First-principles data

* ordered Mg0.5Hg0.25Zn0.25Se0.75S0.25 (Cm): PET-OMat-S (machine-learned potential) transverse sound velocity vt of the polycrystalline aggregate 1.985 km s⁻¹, Debye temperature from elastic wave velocities 223.8 K
* Li8NbO6 (R-3), point defect S(O), 4.17% S doping: DFT (r2SCAN) cell length a 5.512 Å, cell length c 15.47 Å, doped-site bond distance d_avg, averaged over the 7 nearest neighbours 2.280 Å, ΔV_atom/V_atom 3.822 %
* Ru2CoCuAl4, (110) film, about 8 Å thick, with Ni for the outermost Al: DFT (r2SCAN) density of states within about 0.2 eV of the Fermi energy 0.742 states/eV per atom, near-EF spin polarization -29.46 %, largest on-site spin moment 1.936 Bohr magnetons
* Sc4Cu4Al4InSn3 (Immm): hybrid DFT (HSE06) ΔHf -0.38 eV/atom
* IrO4Ru (Cmmm), point defect Cl(O) (next to 2 Ir and 1 Ru), 1 of 16 replaced: mBEEF density of states within about 0.4 eV of the Fermi energy 0.483 states/eV per atom
* Sc2NiAl (P4/mmm): hybrid DFT (HSE06) calculated bandgap 0.00 eV
* Y8SbAs3Te4 (R-3m), neutral Sb-on-Y antisite (next to 3 As and 3 Te), 32-atom cell: DFT (r2SCAN) density of states within about 0.4 eV of the Fermi energy 0.356 states/eV per atom
* trigonal LiNbO3, point defect Ir(Nb), 1 of 8 replaced: DFT (PBEsol) substitutional energy 7.90 eV
* Al2Co3Mo3 (R32), point defect Zn(Al), 1 of 8 replaced: DFT (r2SCAN) substitutional energy 0.78 eV
* Ba2Bi2Ge (C2/m): PET-OMAD-S+D3(BJ) (machine-learned potential) (remark: without LO-TO splitting) top zone-centre optical mode 177 cm-1
* HZn2BO4 (P21), neutral Zn vacancy (site 2 of 2), 32-atom cell, from the pure elements: DFT (r2SCAN) energy of formation 6.63 eV
* Co2Fe6Ni3Pd (P2/m), point defect Ni(Fe) (q = 0) (next to 3 Co, 4 Fe, 3 Ni and 2 Pd), 24-atom cell, μi = μi(pure element): hybrid DFT (HSE06) (remark: doubtful: it includes the strain energy of another functional's geometry) energy of formation -0.49 eV
* perovskite NaO3U, point defect Cl(O) (4-fold site), 1 of 24 replaced: MACE-MPA-0 (machine-learned potential) substitutional energy 3.12 eV
* InPd2Ti2(100) (P4/mbm), 14.7 Å thick layer: DFT-LDA work function 3.83 eV
* Ag2GeHgTe4 (I-4): GAM calculated E_gap (HOMO-LUMO) 0.038 eV
* La2ZnCrO6 (R-3), (11-20) surface, 8.3 Å film: r²SCAN+rVV10 (remark: doubtful: it includes the strain energy of another functional's geometry) surface energy 1.23 J m⁻²
* hexagonal H3LaO3, point defect Li(i) (q = 0), cell size N_atoms = 28: hybrid DFT (HSE06) calculated largest spacing between adjacent energy levels near the Fermi level 3.951 eV, calculated E_gap (HOMO-LUMO) 0.894 eV, M_tot per cell 1 Bohr magnetons, largest on-site spin moment 0.025 Bohr magnetons
* AgNCO (P21/m), In substituting for Ag, 1 in 8: hybrid DFT (HSE06) calculated largest spacing between adjacent energy levels near the Fermi level 3.723 eV, calculated E_gap (HOMO-LUMO) 3.723 eV
* Nb3Co (Pm-3n), neutral Co-on-Nb antisite, 32-atom cell, Nb-rich: DFT (r2SCAN) energy of formation 0.94 eV
* In5GaP4Sb2 (C222), neutral In vacancy (site 3 of 3), 24-atom cell, from the pure elements: hybrid DFT (HSE06) (remark: doubtful: it includes the strain energy of another functional's geometry) energy of formation 4.26 eV
* Bi8Pd3Pt (R-3): hybrid DFT (HSE06) density of states within about 0.4 eV of the Fermi energy 0.362 states/eV per atom
* Li2O (Pnma), Au substituting for Li (4-fold site), 1 in 32: hybrid DFT (HSE06) substitutional energy 4.34 eV
* Sc4Ag2InAl (R-3m), (10-10) surface, 5.6 Å film: DFT (PBEsol) work function 3.66 eV
* ordered Ba0.5Sr0.5MgIn3 (C222): DFT (r2SCAN) crystallographic density Dx 5.562 g/cc, mean nearest-neighbor separation 3.049 Å, cell length a 6.738 Å, unit-cell parameter b 12.65 Å, cell length c 6.740 Å, mean interatomic distance between strontium and its 16 nearest neighbouring atoms 3.810 Å